Computed values

C15 SrPd2
functional: r2SCAN
reflectance dip wavelength: 700 nm
reflectivity at the dip wavelength: 54 %

Ba4Pa3VO12 in Im-3m
functional: r2SCAN
reflectance dip wavelength: 520 nm
reflectivity at the dip wavelength: 11 %

NaAg5Cl8 in I-4
functional: r2SCAN+rVV10
reflectance dip wavelength: 630 nm
reflectivity at the dip wavelength: 4 %

RuCuZnGa in Pmmm
functional: r2SCAN
reflectance dip wavelength: 450 nm
reflectivity at the dip wavelength: 37 %